* monoclinic Sr$_{7}$Mn$_{4}$O$_{12}$ (space group P2$_{1}$/c, #14), (011)-oriented surface, a half layer of O termination above O: r2SCAN+U lowest empty surface level below the bottom of the conduction band 0.62 eV, mean of the two principal surface stresses (tension positive) 0.1 N/m
* chalcopyrite CdGeP2 (space group I-42d), (110) surface, ending in P over CdGe: DFT-r2SCAN lowest empty surface level below the bottom of the conduction band 0.32 eV, mean of the two principal surface stresses (tension positive) 0.8 N/m